{"formula": "monoclinic ZrO2", "sg": "P21/c", "case": "S on O's site, charge +3, spin 1/2, on the O site with 3 Zr at a mean 2.09 Å, about C1 symmetry, nucleus: Zr with 6 O at 2.03 to 2.30 Å and 1 S at 2.98 Å, 2.98 Å from the atom with the most spin", "xc": "DD-PBE0 on HSE06 geometries", "remark": "this charge is never the stable one; the isotropic part lacks core polarization", "axial ⁹¹Zr hyperfine coupling b (A∥ = a + 2b) [MHz]": -3.48}
{"formula": "HfZrO4", "sg": "Pc, no. 7", "case": "hafnium-site yttrium, polar orthorhombic phase, Hf and Zr in alternate (001) planes, charge 0, spin 1/2, about C1 symmetry, nucleus: Zr with 7 O at 2.05 to 2.23 Å, 3.16 Å from the atom with the most spin", "xc": "DD-PBE0 on HSE06 geometries", "remark": "a lower, rearranged state exists; the defect's images may have set the spin's place; the isotropic part lacks core polarization", "axial ⁹¹Zr hyperfine coupling b (A∥ = a + 2b) [MHz]": -0.37}
{"formula": "zircon-type ZrSiO4", "case": "vacancy–yttrium defect pair (V_O–Y_Zr), charge 0, spin 1/2, about Cs symmetry, nucleus: Zr with 8 O at 2.11 to 2.28 Å, 3.66 Å from the atom with the most spin", "xc": "DD-PBE0 on HSE06 geometries", "remark": "this charge is never the stable one; the isotropic part lacks core polarization", "axial ⁹¹Zr hyperfine coupling b (A∥ = a + 2b) [MHz]": -2.28}